H_i in a-In-Ga-Zn-O (In:Ga:Zn = 5:1:3), mean over samples, Fermi level at the conduction band minimum, against ½H2 / HISS (remark: a learned potential made the glass; the activation energy is too high, to judge by measurements) / formation plus migration energy for long-range diffusion, from the lowest-energy site, charge state +1: 0.32 eV
interstitial H in a-InGaZnO4 cooled at a rate of 3 K ps⁻¹, 168-atom sample no. 7, Fermi level at the conduction band minimum, against ½H2 / r²SCAN (remark: a learned potential made the glass; the activation energy is too high, to judge by measurements) / formation plus migration energy for long-range diffusion, from the lowest-energy site, charge state +1: 0.19 eV
hydrogen interstitial defect in a-In-Sn-O, In/Sn = 5/1, 155-atom sample no. 5, Fermi level at the conduction band minimum, against ½H2 / DD-PBE0 (remark: a learned potential made the glass; the activation energy is too high, to judge by measurements on In-Ga-Zn oxides) / formation plus migration energy for long-range diffusion, from the lowest-energy site, charge state +1: -0.01 eV
hydrogen interstitial defect in a-In-Zn-O, In/Zn = 5/1, 174-atom sample no. 4, Fermi level at the conduction band minimum, against ½H2 / r²SCAN (remark: a learned potential made the glass; the activation energy is too high, to judge by measurements) / formation plus migration energy for long-range diffusion, from the lowest-energy site, charge state +1: -0.48 eV
interstitial H in amorphous In-Ti oxide (In:Ti = 5:1), mean over samples, Fermi level at the conduction band minimum, against ½H2 / HSE06 (relaxed in HSE06) (remark: a learned potential made the glass; the activation energy is too high, to judge by measurements on In-Ga-Zn oxides) / formation plus migration energy for long-range diffusion, from the lowest-energy site, charge state +1: 0.28 eV
interstitial H in amorphous In-Ga-Sn-Zn oxide (In:Ga:Sn:Zn = 2:1:1:2), 145-atom sample no. 3, Fermi level at the conduction band minimum, against ½H2 / HISS (remark: a learned potential made the glass; the activation energy is too high, to judge by measurements on In-Ga-Zn oxides) / formation plus migration energy for long-range diffusion, from the lowest-energy site, charge state +1: 0.57 eV
H_i in a-In-Ga-Zn-O (In:Ga:Zn = 2:3:1), 174-atom sample no. 3, Fermi level at the conduction band minimum, against ½H2 / HSE06 (remark: a learned potential made the glass; the activation energy is too high, to judge by measurements) / formation plus migration energy for long-range diffusion, from the lowest-energy site, charge state +1: 0.48 eV
interstitial H in amorphous In-Ga-Zn oxide (In:Ga:Zn = 3:1:1), 168-atom sample no. 8, Fermi level at the conduction band minimum, against ½H2 / HSE06 (relaxed in HSE06) (remark: a learned potential made the glass; the activation energy is too high, to judge by measurements) / formation plus migration energy for long-range diffusion, from the lowest-energy site, charge state +1: -0.04 eV
interstitial H in amorphous In-Ga-Zn oxide (In:Ga:Zn = 2:2:1), 168-atom sample no. 7, Fermi level at the conduction band minimum, against ½H2 / HSE06 (remark: a learned potential made the glass; the activation energy is too high, to judge by measurements) / formation plus migration energy for long-range diffusion, from the lowest-energy site, charge state +1: 0.12 eV